A-La2O3, La vacancy, charge 0, spin 1/2, about C1 symmetry, nucleus: O with 1 O at 1.33 Å and 5 La at 2.78 to 2.91 Å, 1.33 Å from the atom with the most spin by DD-PBE0 on HSE06 geometries (remark: a lower, rearranged state exists; the state is in doubt) → isotropic ¹⁷O hyperfine coupling a -30.9 MHz, axial ¹⁷O hyperfine coupling b (A∥ = a + 2b) -67.6 MHz, net spin on the atom (in its Voronoi cell) 0.383 electrons
AlMe2Cl adsorbed on chlorinated α-Al2O3(0001), with 5.1 terminal Cl and 5.1 bridging OH per nm², coverage 0.73 per nm², intact by r²SCAN+rVV10 → net Bader charge on the adsorbate 0.05 e, vacuum level shift on adsorption -0.56 eV
amorphous InGaZnO4 of low density (4.75 g/cm³), Zn atom (bonded to 4 O; 3.59 Å from the defect) at interstitial H (charge -1; as H on metal; nearest metals In at 1.7 Å, In at 3.0 Å, Ga at 3.2 Å, In at 3.3 Å and Zn at 3.6 Å) by r2SCAN (remark: such values missed their lab check; a learned potential made the glass; usually not the lowest form at this charge) → quadrupole coupling C_Q of ⁶⁷Zn -16.8 MHz, field-gradient asymmetry η 0.12
amorphous multicomponent oxide with In, Ga and Zn cations in a mole ratio of 3:1:2, In atom (neighbours O at 2.12, 2.12, 2.20 and 2.20 Å; H at 1.84 Å; nearest metal Ga at 3.19 Å; 1.84 Å from the defect) at an O vacancy holding two H (charge +2; as one H on metal and a hydroxyl; the missing O was bonded to 2 In, 1 Ga and 1 Zn; nearest metals In at 2.0 Å, In at 2.2 Å, Ga at 2.2 Å, Zn at 2.9 Å and Ga at 3.4 Å) by r2SCAN (remark: not checked against measurements; a learned potential made the glass; without the cell's charged background, about 0.2 eV higher per unit of positive charge; with the core hole its sign may differ) → initial-state In 1s binding-energy shift (relative to its element's mean in the defect-free film) 0.67 eV, initial-state In 1s binding-energy shift (relative to the same atom without the defect) 0.61 eV
alpha-quartz SiO2 (P3_221), Na replacing Si by r2SCAN → distance from the Na atom to its nearest neighbour, O (charge -1) 2.16 Å, displacement of the Na atom from the lattice site (charge -1) 1.64 Å, distance from the Na atom to its nearest neighbour, O (charge -2) 2.08 Å, displacement of the Na atom from the lattice site (charge -2) 0.20 Å, distance from the Na atom to its nearest neighbour, O (charge -3) 2.10 Å, displacement of the Na atom from the lattice site (charge -3) 0.31 Å
Rh(111) (one adatom), reaction Rh* + Hacac(g) → Rh(acac)* + 0.5 H2(g) at the added Rh atom (originally bonded to 3 Rh), 1.55 nm² cell by rev-vdW-DF2//r²SCAN+rVV10 (remark: not checked against measurements; its electronic state is in doubt; r2SCAN+rVV10's magnetism here may be an artefact) → reaction energy of the ligand's uptake -1.40 eV
reaction iPr-amd* → CH3CH(CH3)NCCH3* + CH3CH(CH3)N* on Ni/Si-terminated NiSi(111), iPr-amd: N,N'-diisopropylacetamidinate by harmonic transition-state theory on RPBE//rev-vdW-DF2 → log10 of the forward rate constant in s⁻¹ (200 °C) 7.8, log10 of the forward rate constant in s⁻¹ (300 °C) 8.7, log10 of the forward rate constant in s⁻¹ (400 °C) 9.4, log10 of the backward rate constant in s⁻¹ (300 °C, per site at unit coverages) -1.0
amorphous Si3N4 with 4.3 NH2 and 4.3 NH per nm², reaction NH2* + FC6H4NH2 → C6H5FN* + NH3, 1.16 nm² cell, gas at 10 Pa by transition-state theory on r²SCAN+rVV10 (remark: this method missed its lab check on sticking probabilities; its edge-sharing tetrahedra may be unusually reactive; one patch of a glass that a learned potential made; the slab has a lower form; with estimated vibrations) → log10 of the reverse rate constant in s⁻¹ (250 °C) -3.8, log10 of the reaction probability per collision (250 °C) -15.1
B1 MgO, P replacing O, charge 0, spin 1/2, about D3d symmetry, nucleus: Mg with 5 O at 1.95 to 2.18 Å and 1 P at 2.31 Å, 2.31 Å from the atom with the most spin, mean of 6 alike by r²SCAN on HSE06 geometries (remark: the isotropic part lacks core polarization) → isotropic ²⁵Mg hyperfine coupling a -3.43 MHz, axial ²⁵Mg hyperfine coupling b (A∥ = a + 2b) -0.94 MHz
SiF3* → SiF2* + F* on the Si-terminated (10-11) surface of hexagonal MoSi2 by harmonic transition-state theory on optB88-vdW//rev-vdW-DF2 (remark: the same calculation in rev-vdW-DF2 missed its lab check on barriers) → log10 of the forward rate constant in s⁻¹ (200 °C) 11.5, log10 of the forward rate constant in s⁻¹ (300 °C) 11.6, log10 of the forward rate constant in s⁻¹ (400 °C) 11.7, log10 of the backward rate constant in s⁻¹ (300 °C, per site at unit coverages) 11.1
F on O's site in amorphous In-Zn oxide (In:Zn = 1:2) by HISS (remark: a learned potential made the glass; not checked against measurements) → standard deviation over sites of the reaction energy of filling the O vacancy (from ½F2, charge +2 when empty and +1 when filled, Fermi level at the conduction band minimum) 0.74 eV
the reaction SiH4* → SiH3* + H* on Si-terminated MnP-type RhSi(011) (axes b < a < c) by r²SCAN+rVV10//rev-vdW-DF2 (remark: the same calculation in rev-vdW-DF2 missed its lab check) → activation barrier from the adsorbed reactant 0.12 eV, energy of the transition state relative to the gas-phase reactant -0.38 eV
monoclinic HfO2 (P2_1/c), Al replacing Hf paired with interstitial H, charge -1, spin 1/2, about C1 symmetry, nucleus: H with 1 O at 0.97 Å and 1 Hf at 2.56 Å, part of the defect, 2.56 Å from the atom with the most spin by PBEsol on HSE06 geometries (remark: this charge is never the stable one) → isotropic ¹H hyperfine coupling a 2.52 MHz, axial ¹H hyperfine coupling b (A∥ = a + 2b) 1.54 MHz, net spin on the atom (in its Voronoi cell) 0.007 electrons
an isolated pair of neutral Ca and V atoms, lowest electronic state found, relative to the separate atoms by scalar-relativistic r²SCAN (remark: not checked against measurements; r2SCAN's free V atom has a configuration that isn't the lowest in CCSD(T)) → interaction energy (0.8 Å apart) 179.2 eV, interaction energy (0.9 Å apart) 113.3 eV, interaction energy (1 Å apart) 74.03 eV, interaction energy (1.1 Å apart) 48.01 eV, interaction energy (1.2 Å apart) 31.32 eV, interaction energy (1.3 Å apart) 20.29 eV
LaPtGa (Pnma), r2SCAN structure, axes b < a < c by HSE06 → ballistic conductance per area (across the (111) plane) 0.336 ×10¹⁵ S/m²
freestanding anatase-phase (I41/amd) TiO2 nanosheet with (100) faces and 8 cation layers, 2×1 cell, with 2 H2O taken up on each face per 72 Å² cell by one-shot HSE06 on r²SCAN+rVV10 orbitals and geometries (remark: the same calculation in r2SCAN+rVV10 missed its lab check) → surface energy (mean of both faces, relative to the crystal and free H2O at 0 K) 0.33 J/m2, energy change from the bare film (per H2O taken up, negative if favorable) -0.806 eV
the gas-phase dissociative ionization e⁻ + Ir(CO)3 → Ir(CO)2 + CO⁺ + 2 e⁻ by r²SCAN-D4//ωB97X-D3(BJ) (remark: not checked against measurements) → thermochemical threshold energy at 0 K 15.65 eV
defect-free O site near the all-amorphous interface of Al2O3 on In3GaZn2O8, 0.1 Å into the amorphous In3GaZn2O8 from interface 1, total charge +1, reaction: O-H → H on another O, sought towards the channel's middle by r2SCAN (remark: one path at one site in one model; only H's modes are counted; not checked against measurements) → zero-point correction to the forward barrier (with hydrogen) -0.139 eV, zero-point correction to the forward barrier (with deuterium) -0.098 eV, zero-point correction to the reverse barrier (with hydrogen) -0.131 eV, zero-point correction to the reverse barrier (with deuterium) -0.093 eV, zero-point correction to the reaction energy (with hydrogen) -0.008 eV, zero-point correction to the reaction energy (with deuterium) -0.006 eV
surface reaction CHCCCHO_ads → CCCHO_ads + CH_ads over Mo(110) by harmonic transition-state theory on r²SCAN+rVV10//rev-vdW-DF2 (remark: the same calculation in rev-vdW-DF2 missed its lab check on barriers) → log10 of the forward rate constant in s⁻¹ (200 °C) 5.4, log10 of the forward rate constant in s⁻¹ (300 °C) 6.7, log10 of the forward rate constant in s⁻¹ (400 °C) 7.7, log10 of the backward rate constant in s⁻¹ (300 °C, per site at unit coverages) 1.6
BPSG (Si28B6P4O75 model, Si:B:P = 14:3:2), one H2O molecule, at one cell's lowest site, centred 2.32 Å from the nearest atom of the undisturbed glass, closest contact H to O 1.54 Å by PBE0-D3(BJ) on r²SCAN+rVV10 geometries (remark: not checked against measurements; the glass is a bond-switching model) → solution energy (from the free gas, negative if bound) -0.91 eV
an extra Rh atom in amorphous HfO2, charge +1, Fermi level at mid-gap, mean over cells' lowest sites by r²SCAN+rVV10 on r²SCAN geometries (remark: not checked against measurements; a learned potential made the glass; the glass settled further in some cells) → solution energy (against bulk Rh) 1.55 eV, solution energy (against a free Rh atom) -4.23 eV
H interstitial near the amorphous ZrO2/amorphous Al2O3 interface, 2.8 Å into the amorphous ZrO2 from interface 1, bonded to 1 O at charge +1, bonded to 2 Zr at charge -1 by r2SCAN (remark: one site in one model; a metastable level in HSE06; the H stays a proton, with its electrons on the stack's own atoms; the same calculation in HSE06 missed its lab check) → transition level above valence band of amorphous ZrO2 (0/-1) 2.49 eV
H/Ge(001)-(2×1), reaction Si3H8(g) + H* → SiH3* + Si2H6(g) (exchange with a surface group; the molecule's Si atom gives one of its own H atoms to the leaving group, and takes the surface's) at a surface Ge atom, 2.56 nm² cell by r²SCAN+rVV10 (remark: not checked against measurements; a higher saddle may lie on the way) → activation barrier (from the adsorbed state) 1.89 eV, transition-state energy (relative to the separated reactants) 1.43 eV, reverse barrier (from the adsorbed products) 2.05 eV, overall barrier (largest rise from any state to a later one, desorption included) 1.89 eV
gaseous TiClBr2⁺, singlet, cation of: dibromochlorotitanium by ωB97X-D3(BJ) → Ti-Cl distance 2.098 Å, Ti-Br distance (center to ligand) 2.237 Å, Br-Ti-Br angle 112 degrees, smallest Br-Ti-Cl angle 112 degrees, largest Br-Ti-Cl angle 113 degrees
amorphous multicomponent oxide with In, Ga and Zn cations in a mole ratio of 1:3:2, O atom (bonded to 1 In and 2 Ga at 1.82 to 2.09 Å), defect-free, quenched sample 2 by LAK on r²SCAN geometries (remark: such values missed their lab check; a learned potential made the glass) → quadrupole coupling C_Q of ¹⁷O 4.05 MHz
bare Ru(0001), C atom (in C12H10Mo; bonded to 2 C and Mo, and to 2 Ru of the surface; one of 2 alike) of reacted Mo(C6H6)2 (split into C12H10Mo (on Ru) and 2 × H (on Ru)), coverage 0.99 per nm² by RPBE ΔSCF on r²SCAN+rVV10 geometries (remark: not checked against measurements; other products may be lower) → core-level C 1s binding-energy shift (relative to C bonded to H, 2 C and Mo in gaseous Mo(C6H6)2, after adding the adsorbate-free surface's work function) -0.90 eV
bare C54-TiSi2(001), C atom (bonded to 2 F and C, and to Si of the surface) of intact adsorbed hexafluorobutadiene, coverage 0.64 per nm² by r²SCAN+rVV10 (remark: the thin slab distorts; the surface is metastable, as it has a lower form; at best metastable, as a reacted form is lower) → shortest bond length C-F 1.35 Å, longest bond length C-F 1.49 Å, bond length C-C 1.52 Å, bond length C-Si (to the surface) 1.99 Å, height above the adsorbate-free surface's top heavy atom 1.9 Å
GaSb-I, interstitial Ta by r²SCAN+rVV10 with HSE06 band edges (remark: an unsure finite-size correction; a lower state may be missing; spin-orbit coupling matters here, and is left out; less sure for a partly filled d or f shell) → transition level above valence band (+2/+1) 0.44 eV, transition level below conduction band (+2/+1) 0.44 eV, transition level above valence band (+1/0) 0.73 eV, transition level below conduction band (+1/0) 0.15 eV
ZnP4 (P41212) by rev-vdW-DF2 → shortest P-P distance 2.199 Å, shortest P-Zn distance 2.528 Å
Be + B system (two neutral atoms in free space), lowest electronic state found, relative to the separate atoms by scalar-relativistic LDA (remark: not checked against measurements) → interaction energy (0.6 Å apart) 45.40 eV, interaction energy (0.7 Å apart) 30.54 eV, interaction energy (0.8 Å apart) 21.28 eV, interaction energy (0.9 Å apart) 14.63 eV, interaction energy (1 Å apart) 9.637 eV, interaction energy (1.1 Å apart) 5.881 eV
gaseous (1,3-cyclohexadiene)(methylcyclopentadienyl)iridium (Ir(MeCp)(chd)), Ir atom (bonded to 9 C), isolated molecule by HSE06 ΔSCF on r²SCAN+rVV10 geometries (remark: its lab check passed, but lacked some of these elements; less sure for a transition metal in a compound) → core-level Ir 4f7/2 binding-energy shift (relative to Ir bonded to 6 O in gaseous Ir(acac)3) -0.94 eV
amorphous multicomponent oxide with In, Ga and Zn cations in a mole ratio of 4:2:3, O atom (bonded to 3 In and 1 Zn; 2.93 Å from the defect) at an O vacancy holding one H (charge +1; as H on metal; the missing O was bonded to 3 In and 1 Zn; nearest metals In at 2.1 Å, In at 2.3 Å, Zn at 2.4 Å, In at 2.7 Å and Zn at 3.1 Å) by r2SCAN (remark: not checked against measurements; a learned potential made the glass; without the cell's charged background, about 0.2 eV higher per unit of positive charge; with the core hole its sign may differ) → initial-state O 1s binding-energy shift (relative to its element's mean in the defect-free film) 0.36 eV, initial-state O 1s binding-energy shift (relative to the same atom without the defect) 0.11 eV